| Compound | Symmetry | Case | Method | Remark | Result |
|---|---|---|---|---|---|
| MgCu2P2O8 | C2 | neutral O vacancy (site 2 of 4), 52-atom cell | PBEsol | - | maximum spin magnetic moment on a single atom 0.615 μ_B |
| Ag10Cu3Au | Pm | - | PBEsol | - | atomic volume 15.6 Å^3/atom |
| yttrium scandium telluride Y2ScTe2 | #127 | Hf replacing Y, site fraction 1/12 | vdW-DF2 | - | substitution energy 1.68 eV |
| VCr3Al5 intermetallic | #44 | - | PET-OMat-S (machine-learned potential) | - | Debye characteristic temperature from elastic data 484.4 K |
| IrAu8 intermetallic | #139 | (1 1 0) facet, 18.2-Å-thick slab | PBEsol | - | density of electronic states g(E) within roughly 0.2 eV on either side of the Fermi level 0.547 states/eV per atom |
| ordered Zr0.2Ti0.8Fe(1 1 0) | #123 | 4.2-Å-thick slab | r2SCAN | doubtful | density of electronic states g(E) within roughly 0.2 eV on either side of the Fermi level 0.869 states/eV per atom; degree of spin polarisation around E_F -31.32 %; maximum spin magnetic moment on a single atom 2.412 μ_B |
| Au5Cu6Zn intermetallic | #71 | Hg replacing Au (site 2 of 3), site fraction 1/15 | r2SCAN | - | density of electronic states g(E) within roughly 0.4 eV on either side of the Fermi level 0.282 states/eV per atom |
| Sc2Pt2In intermetallic | #127 | (1 0 0) facet, 11.3-Å-thick slab | HSE06 | doubtful: it includes the strain energy of another functional's geometry | surface formation energy 1.51 J/m^2 |
| Zn7SSe6 | Imm2 | neutral Zn vacancy (site 4 of 4), 28-atom cell | DD-r²SCANH | doubtful: the moment doesn't fit the electron count, so bands are partly filled on this k-mesh | theoretical largest energy gap near the Fermi level 1.880 eV; theoretical electronic gap between occupied and empty levels 0.000 eV; cell spin magnetic moment 0.750 μ_B; maximum spin magnetic moment on a single atom 0.243 μ_B |
| zinc lead fluoride ZnPbF6 | #148 | (10-10) facet, 7.6-Å-thick slab | vdW-DF2 | doubtful: it includes the strain energy of another functional's geometry | surface formation energy 0.69 J/m^2 |
| Zr5Ni4Al intermetallic | #83 | vanadium replacing Zr (4-fold site), site fraction 1/15 | HSE06 | - | substitution energy 0.27 eV |
| ordered SnS1.5Se0.5 | - | I replacing Se in a sheet, site fraction 1/6 | r2SCAN | doubtful | substitution energy 0.32 eV |